Compound; Symmetry; Case; Theory; Theoretical electronic band gap [eV]; observed
Mg6Ir2Rh; -; (0001)-cut slab, thickness: approx. 8 Å, indexing: ordered cell, substitution: Ag for outermost Mg; DFT-PBEsol; 0.0; -
MgRhNiIn; F-43m; -; DFT-HSE06; 0.0; -
ZnSe; P42/mnm; (101) surface, 10.4 Å film; r²SCAN+D3(BJ); 2.5; bulk ZnSe (F-43m): band gap = 2.58 eV (298 K)
Zr6B3N2; C2/m; -; DFT-r2SCAN; 0.0; -